r²SCAN predicts that triclinic V2SrO4Se2 (space group P-1) (remark: the magnetic order is undecided) has a largest atomic moment of 1.13 μB, a magnetisation of 0.10 T, a size of the spin polarisation at Fermi level of 46 % and a lead of parallel spins over the best other order of 0.0 meV per magnetic atom. r²SCAN+rVV10 gives trigonal Al2MnTe4 (space group P-3m1) a largest atomic moment of 4.39 μB, a magnetisation of 0.00 T and a lead of parallel spins over the best other order of -17 meV per magnetic atom. r²SCAN+U gives monoclinic Mo8O21 (space group C2) a largest atomic moment of 0.92 μB, a magnetisation of 0.00 T and a lead of parallel spins over the best other order of -4 meV per magnetic atom. r²SCAN predicts that orthorhombic Cu2Co2MgCa (space group Imm2) has a largest atomic moment of 1.66 μB, a magnetisation of 0.00 T, a size of the spin polarisation at Fermi level of 0.00 % and a lead of parallel spins over the best other order of -34 meV per magnetic atom. r²SCAN gives orthorhombic Fe4Y3Ge2Si4 (space group Cmmm) (remark: the magnetic order is undecided) a largest atomic moment of 2.58 μB, a magnetisation of 0.00 T, a size of the spin polarisation at Fermi level of 0.00 % and a lead of parallel spins over the best other order of -3.4 meV per magnetic atom. r²SCAN predicts that tetragonal AlIr3Mn4 (space group P4/mmm) has a largest atomic moment of 3.70 μB, a magnetisation of 0.03 T, a size of the spin polarisation at Fermi level of 21 % and a lead of parallel spins over the best other order of -328 meV per magnetic atom. r²SCAN+U+rVV10 predicts that rhombohedral CrC3O6 (space group R-3) has a largest atomic moment of 2.45 μB, a magnetisation of 0.00 T and a lead of parallel spins over the best other order of -10 meV per magnetic atom. r²SCAN+U predicts that cubic V4Mn3NaO12 (space group Im-3) has a largest atomic moment of 3.62 μB, a magnetisation of 1.05 T, a size of the spin polarisation at Fermi level of 100 % and a lead of parallel spins over the best other order of 28 meV per magnetic atom. r²SCAN+U+rVV10 predicts that tetragonal SnCoF4 (space group I4/mcm) has a largest atomic moment of 2.61 μB, a magnetisation of 0.00 T and a lead of parallel spins over the best other order of -2 meV per magnetic atom. r²SCAN+U predicts that monoclinic MnSiO3 (space group P2_1/c) has a largest atomic moment of 4.23 μB, a magnetisation of 0.00 T and a lead of parallel spins over the best other order of -15 meV per magnetic atom. r²SCAN+rVV10 predicts that trigonal Mn2Li2Te3 (space group P-3m1) has a largest atomic moment of 4.33 μB, a magnetisation of 0.00 T and a lead of parallel spins over the best other order of -83 meV per magnetic atom. r²SCAN predicts that tetragonal IrBa3O5 (space group P4bm) (remark: the magnetic order is undecided) has a largest atomic moment of 1.14 μB, a magnetisation of 0.00 T and a lead of parallel spins over the best other order of 0.0 meV per magnetic atom. r²SCAN+rVV10 predicts that monoclinic MnHoPS (space group C2/m) (remark: 4f moments left out) has a largest atomic moment of 4.33 μB, a magnetisation of 0.00 T and a lead of parallel spins over the best other order of -282 meV per magnetic atom. r²SCAN predicts that hexagonal MoNb7Ti2Te16 (space group P-6m2) (remark: the magnetic order is undecided) has a largest atomic moment of 0.92 μB, a magnetisation of 0.04 T, a size of the spin polarisation at Fermi level of 6 % and a lead of parallel spins over the best other order of 0.0 meV per magnetic atom. r²SCAN+rVV10 gives GeV2S5 (space group C2) a largest atomic moment of 1.72 μB and a magnetisation of 0.00 T. r²SCAN gives tetragonal Pd7Ir4Mn9 (space group P4/m) a largest atomic moment of 3.98 μB, a magnetisation of 0.14 T, a size of the spin polarisation at Fermi level of 12 % and a lead of parallel spins over the best other order of -108 meV per magnetic atom.